Calculations on SrSiN2 (space group P2_1/c) with r2SCAN yield an area-averaged γ of the equilibrium crystal shape (ECS) of 1.12 J/m2, a surface area fraction of the dominant form on the equilibrium crystal shape of 43 %, a flatness of the crystal's equilibrium form of 2, a degree of elongation of the equilibrium particle shape of 1.16, a sphericity of the Wulff shape of 0.84 and a formation energy of a 5 nm nanoparticle of -1.253 eV atom⁻¹.
With r²SCAN+rVV10, we obtain for RbYO2 (space group P6_3/mmc) a rigidity modulus of 51 GPa and an elastic modulus of 130 GPa.
Calculations on NaLiMgSiTe4 (space group P2_1/m) with HSE06 yield a volume of 33.3 Å3/atom.
With r²SCAN+U, we obtain for Na2CuV2O8 (space group P21) (element: O) an E_f(V_O) at the surface of -0.63 eV.
Calculations on TlHfO(AsO4) (space group P41) with r2SCAN yield a rigidity modulus of 39 GPa and an elastic modulus of 97 GPa.
Calculations on NbW2O8 (space group P2_12_12_1) with r²SCAN+U (remark: the magnetic order is undecided) yield a largest atomic magnetic moment of 0.35 μ_B, a magnetization of 0.00 T and a ferromagnetic stabilization energy relative to the lowest competing magnetic order of 0.0 meV per magnetic atom.
With r²SCAN+U with 1.7 eV on Fe, we obtain for wolframite-type FeWO4 (u: Fe 1.7) an overpotential for water oxidation to O₂ of 1.06 V, a free energy change from *OH to *O of 2.29 eV and a Gibbs free energy of OH adsorption of 0.64 eV.
Calculations on Mg3HfBe2B26 (space group P-1) with r²SCAN+rVV10 yield a compression modulus of 189 GPa.
Calculations on Re2O7 (space group P2_12_12_1) with r2SCAN yield a compression modulus of 18 GPa.
Calculations on LiGdGe30Te24Se8 (space group Cm) with r²SCAN+rVV10 yield a volume of 26.5 Å3/atom.
Calculations on interstitial He in half-Heusler ZrIrAs (space group F-43m) with r2SCAN (remark: in a cell of 12 atoms) yield a binding energy for single-He insertion of -0.97 eV and an excess volume of the cell with one added He atom over the pristine cell of 2.4 Å^3.
Calculations on BaY4AcO8 (space group Pmn21) with r2SCAN yield a rigidity modulus of 66 GPa and an elastic modulus of 169 GPa.